ZrCp(NMe2)3 adsorbed on Mo(110), with half a layer of O in threefold hollows (2×1), molecular adsorption, coverage 0.89 nm⁻² by r2SCAN+rVV10 (remark: at best metastable, as a reacted form is lower in r2SCAN+rVV10) -> closest bonding distance of adsorbate N to surface Mo 2.38 Å, closest bonding distance of adsorbate Zr to surface O 2.16 Å, largest change in zirconium-nitrogen bond length on adsorption 0.344 Å, largest change in zirconium-carbon bond length on adsorption 0.067 Å, largest change in carbon-nitrogen bond length on adsorption 0.033 Å
the aqueous equilibrium [Fe(H2O)6]³⁺ + C2H4N4 ⇌ [Fe(C2H5N4)(OH)(H2O)4]³⁺ + H2O, ligand, in any protonation state: 3-amino-1,2,4-triazole by PBE0-D3(BJ)/SMD//B3LYP-D4 with no outer waters (remark: the same calculation in ωB97M-V/SMD missed its lab check; the method's mean absolute error on like measurements is 8.8 log units) -> base-10 logarithm of the binding constant K at 25 °C 6.8
amorphous Si₃N₄ with NH₂ and NH surface densities of 4.3 and 4.3 nm⁻², respectively, C atom (bonded to 3 H and C) of intact adsorbed butanal, adsorbed at an areal density of 0.86/nm² by r2SCAN ΔSCF on r2SCAN+rVV10 geometries (remark: its lab check passed, but had no case like this; one small patch, and a learned potential made the glass; the surface is metastable, as it has a lower form; at best metastable, as a reacted form is lower) -> BE(C 1s) relative to E_vac of the surface prior to adsorption (single-line experimental calibration) 289.69 eV
a 2-atom Ru cluster on Si(111), with one CH3 on each top Si atom, unreacted with the surface by GGA-PBEsol (remark: the same calculation in r2SCAN+rVV10 missed its lab check; may include a change of the surface itself; a much lower form may have been missed; rests on an intact structure that is metastable against reacting with the surface; the flat form isn't level) -> energy of the heaped or upright form less the flat-lying form 0.03 eV
A-type lanthanum oxide, O vacancy defect, charge -1, spin 1/2, on the O site with 6 La at a mean 2.73 Å, about C3v symmetry, nucleus: La with 7 O at 2.37 to 2.82 Å, with the most spin, mean of 3 alike by HSE (remark: hardly checked against measurements for such a metal; this charge is never the stable one; the defect's images may have set the spin's place; the orbital term is left out, and may be large; the isotropic part lacks core polarization) -> smallest-magnitude principal value of the ¹³⁹La hyperfine tensor 3.16 MHz, middle eigenvalue of the ¹³⁹La hyperfine interaction tensor (ordered by absolute value) -9.39 MHz, lanthanum-139 principal hyperfine constant Azz (largest in magnitude) -11.6 MHz
amorphous oxide of Ga and Zn in the atomic ratio 1:5, Zn atom (bonded to 4 O; 2.35 Å from the defect) at an O vacancy holding two H (charge +2; as one H on metal and a hydroxyl; the missing O was bonded to 2 Ga and 1 Zn; nearest metals Ga at 1.4 Å, Zn at 1.9 Å, Ga at 2.3 Å, Zn at 3.6 Å and Zn at 3.6 Å) by r²SCAN (remark: not checked against measurements; a learned potential made the glass; includes a lasting rearrangement of the glass; without the cell's charged background, about 0.2 eV higher per unit of positive charge; with the core hole its sign may differ) -> initial-state Zn 1s core-level binding energy shift relative to the Zn average in the defect-free film -0.05 eV, initial-state zinc 1s core-electron binding energy minus that of the same atom without the defect -0.23 eV
gaseous Nb(OEt)4, name: tetraethoxoniobium by ωB97M-V//ωB97X-D3(BJ) (remark: not checked against measurements) -> IE_v 6.10 eV, first adiabatic ionization energy 4.84 eV, electron affinity (adiabatic) 0.65 eV, vertical detachment energy (VDE) of the anion 1.18 eV
gas-phase dissociation GeMe2I → GeMe2 + I by B2GP-PLYP-D3(BJ)//ωB97X-D3(BJ) (remark: not checked against measurements; a structure keeps a stray imaginary mode) -> BDE at 0 K 1.98 eV
gas-phase dissociative ionization e⁻ + MgCl(OtBu) → Mg(OtBu)⁺ (rearranged) + Cl + 2 e⁻ by ωB97M-V//ωB97X-D3(BJ) (remark: not checked against measurements) -> reaction threshold energy from thermochemistry at 0 K 11.86 eV
amorphous In-Ga-Zn oxide (In:Ga:Zn = 1:3:6), Ga atom (bonded to 4 O; 3.90 Å from the defect) at interstitial H (charge +1; as a hydroxyl; nearest metals Ga at 2.4 Å, Zn at 2.6 Å, Zn at 2.7 Å, Zn at 2.8 Å and Ga at 3.2 Å) by LAK on r2SCAN geometries (remark: such values missed their lab check; a learned potential made the glass; the sign means little, as η is near 1) -> quadrupole interaction constant C_Q of the ⁷¹Ga nucleus 9.1 MHz
interstitial H in a stack of orthorhombic Hf0.5Zr0.5O2 between W(001) electrodes with 6.0 more O per nm², in the electrode's outer plane at interface 1, 7.5×10¹³ per cm² by LAK (remark: one site in one model) -> Bader charge of the H atom -0.52 e
gas-phase electron-impact dissociative ionization e + ZrCl₂I → ZrClI⁺ + Cl + 2e by PBE0-D3(BJ)//ωB97X-D3(BJ) (remark: not checked against measurements) -> reaction threshold energy from thermochemistry at 0 K 12.27 eV